{"compound": "LaBaS2", "space_group": "C2/m", "method": "r2SCAN+SOC", "cell volume per atom [Å3/atom]": 28.7}
{"compound": "AuMgCsSeS", "space_group": "C2/m", "method": "r2SCAN", "average distance between S and its 3 nearest neighbours [Å]": 2.429, "average distance between Se and its 3 nearest neighbours [Å]": 2.556}
{"compound": "Ti2Sn3S7Se3", "space_group": "P3m1", "method": "SCAN+rVV10", "remark": "doubtful: it includes the strain energy of another functional's geometry", "heat of formation [eV atom⁻¹]": -0.82}
{"compound": "L10 TiGa", "space_group": "P4/mmm", "method": "PBEsol+DMFT", "largest long-lived d-shell local moment in the paramagnetic state [Bohr magnetons]": 0.250, "largest instantaneous d-shell magnetic moment [Bohr magnetons]": 1.637, "quasiparticle mass enhancement": 1.273}
{"compound": "IrRuBaGe2", "space_group": "I-4m2", "method": "SevenNet-0 (machine-learned potential)", "cell volume per atom [Å3/atom]": 21.8}
{"compound": "Rh3Pt3Au2Zn4", "space_group": "I4/mmm", "system": "-1.6% uniaxial strain along [001]", "method": "SevenNet-0 (machine-learned potential)", "lowest optical phonon frequency at Γ (imaginary shown as negative) [1/cm]": 57.82}
{"compound": "magnesium metaphosphate", "space_group": "C2/m", "system": "on the lattice of MgAs2O6", "method": "r2SCAN", "lowest optical phonon frequency at Γ (imaginary shown as negative) [1/cm]": -448.7, "average high-frequency dielectric constant": 2.682, "polarization-averaged long-wavelength refractive index": 1.638, "experiment": "unstrained MgP2O6 (amorphous): refractive index = 1.4974 (at 546.1 nm)"}
{"compound": "Al2NaS3I", "space_group": "Cm", "method": "PBEsol", "Debye characteristic temperature from elastic data [K]": 180.2}
{"compound": "In4GeS3", "space_group": "I4/mmm", "method": "HSE06", "D(E) averaged from about 0.2 eV below to about 0.2 eV above EF [states/eV per atom]": 0.229}
{"compound": "GaZn2AgO4", "space_group": "I-42m", "method": "SevenNet-0 (machine-learned potential)", "cell volume per atom [Å3/atom]": 13.2}
{"compound": "SnZrO4", "space_group": "Cmmm", "method": "PBEsol", "lowest optical phonon frequency at Γ (imaginary shown as negative) [1/cm]": 118.3, "isotropic average of the lattice thermal conductivity tensor at 300 K [W m⁻¹ K⁻¹]": 27.20, "Tr(κL)/3 at 300 K with zero isotopic mass variance [W m⁻¹ K⁻¹]": 27.94}
{"compound": "Sn2Ni3Cu3", "space_group": "Fmmm", "system": "-1.5% biaxial strain in the (100) plane", "method": "HSE06", "D(E) averaged from about 0.2 eV below to about 0.2 eV above EF [states/eV per atom]": 0.377, "E_strain [meV/atom]": 3.449, "avg. in-plane stress (+ = tension) [GPa]": -2.926}
{"compound": "Mo2PtNi", "space_group": "P4/mmm", "method": "RPA@r2SCAN", "heat of formation [eV atom⁻¹]": -0.12}
{"compound": "BaPt3O6", "space_group": "Cmmm", "method": "BEEF-vdW", "calculated bandgap energy [eV]": 0.00}
{"compound": "Cu3Hf", "space_group": "Pm-3m", "method": "r2SCAN", "heat of formation [eV atom⁻¹]": 0.13}
{"compound": "ordered Zn0.25Cd0.75As2", "space_group": "P-3m1", "method": "HSE06", "heat of formation [eV atom⁻¹]": 0.11}